compound & symmetry & case & method & remark & result \\
\hline
pristine AlN (10$\bar{1}$0) facet & - & Cl atom (bonded to Si, and to Al of the surface; one of 2 alike) of intact adsorbed Si2Cl6, coverage 1.08 per nm² & r²SCAN+rVV10 & at best metastable, as a reacted form is lower & length of the Cl–Si bond 2.08 Å; length of the Cl-Al bond to the substrate 2.58 Å; perpendicular height above the outermost heavy atom of the adsorbate-free substrate 2.3 Å \\
hydroxylated anatase TiO$_{2}$(001) slab with 4.7 terminally bound OH per nm² of surface & - & Si atom (bonded to 3 H and N; one of 2 alike) of intact adsorbed trisilylamine, coverage 0.78 per nm² & r²SCAN+rVV10 & the real surface's full reconstruction is left out & length of the Si–H bond 1.48 Å; length of the Si–N bond 1.77 Å; perpendicular height above the outermost heavy atom of the adsorbate-free substrate 1.4 Å \\
OH-terminated m-ZrO$_{2}$(001) (7.5 bridging OH nm⁻²) & - & C atom (in C12H29N3Ta; bonded to 3 H and C; one of 7 alike) of the adsorbed product of the step O-H* + Ta(NtBu)(NEt2)3 → O-Ta(NtBu)(NEt2)2* + HNEt2, coverage 0.93 per nm² & r²SCAN ΔSCF on r²SCAN+rVV10 geometries & not checked against measurements; the product may have lower forms & core-level C 1s binding-energy shift (relative to C bonded to 3 H and C in gaseous Ta(NtBu)(NEt2)3, C-C 1.53 Å) -0.28 eV; initial-state part of the C 1s shift (relative to C bonded to 3 H and C in gaseous Ta(NtBu)(NEt2)3, C-C 1.53 Å) 0.57 eV; final-state (screening) part of the C 1s shift (relative to C bonded to 3 H and C in gaseous Ta(NtBu)(NEt2)3, C-C 1.53 Å) -0.85 eV \\
tetragonal Ru$_{2}$Al$_{3}$ intermetallic & I4/mmm, tetragonal & P$_\text{i}$ diffusion & r²SCAN+rVV10 on rescaled r²SCAN geometries & not checked against measurements & migration energy for three-dimensional diffusion excluding zero-point energy 2.42 eV; migration energy E$_{m}$ for three-dimensional diffusion including r2SCAN ZPE 2.40 eV \\